When SrAu3Zn2 in No. 191 is calculated with DFT-r2SCAN, the interband ε2 (3 eV) is 5.6 and the interband ε2 (5 eV) is 4.6.
We ran r2SCAN+U+rVV10 on TlFeBr4 in No. 52 and found that its largest spin moment within a sphere is 3.89 μB, its mean spin splitting in the top 1 eV of filled states is 0.012 eV, its mean spin splitting in the bottom 1 eV of empty states is 0.003 eV and its best other order less best altermagnet is 0.4 meV per magnetic atom.
When ScPt4 in Imma is calculated with DFT-r2SCAN, the mean Bader basin volume (Sc) is 9.3 Å³ and the mean Bader basin volume (Pt) is 17.7 Å³.
When γ-Pt2Zn11 is calculated with DFT-r2SCAN, the nearest neighbours (Zn–Zn) is 2.57 Å and the nearest neighbours (Pt–Zn) is 2.61 Å.